Q: What does rev-vdW-DF2 give for a two-dimensional crystal of LiAgReI6 [R3] (1 layer)?
A: The ionization energy is 5.8 eV.

Q: What does SevenNet-0+D3(BJ) (machine-learned potential) give for Cu replacing Pb (site 2 of 2) in Pb3ZrTi2O9 [Pmm2] (1 in 6)?
A: The substitution energy is 2.0 eV.

Task: estimate the WC result for ordered In0.5Ga0.5P [P3m1] (remark: doubtful: it includes the strain energy of another functional's geometry).
Answer: energy of formation -0.3 eV/atom

Q: What does WC give for ordered Ta0.5Nb0.5Bi (010) [Imm2] (5.8 Å film) (remark: doubtful: it includes the strain energy of another functional's geometry)?
A: The surface energy is 1.0 J/m2.

Q: What does PBEsol give for the (100) surface of alpha-MgH2 [P42/mnm] (11.2 Å film)?
A: The distance between the film's outermost nuclei is 10.95 Å and the shortest distance between two atoms is 1.883 Å.

Q: What does PBE give for perovskite yttrium orthochromite (100) (5.6 Å film) (remark: not the ground state)?
A: The net moment is 0.6 μB/atom.

Q: What does LDA give for Ni3Sn [Pmmn] (remark: doubtful)?
A: The density of states within about 0.2 eV of the Fermi level is 0.616 states/eV per atom.

Q: What does PBEsol give for Hg replacing Ga in GaAlO3 [R-3] (1 in 8)?
A: The substitution energy is 6.3 eV.

Task: estimate the PBE result for ordered Ta0.5Nb0.5As0.5P0.5 (010) [Imm2] (5.1 Å film).
Answer: work function 4.4 eV

Q: What does PBEsol give for ordered Zr0.5Ti0.5N [P4/mmm]?
A: The density of states within about 0.4 eV of the Fermi level is 0.400 states/eV per atom.

Task: estimate the optB88-vdW result for a two-dimensional crystal of BiInSe3 [C2/m] (2 layers).
Answer: ionization energy 5.9 eV

Q: What does r²SCAN give for ilmenite CdSnO3 [R-3]?
A: The energy of formation is -1.7 eV/atom.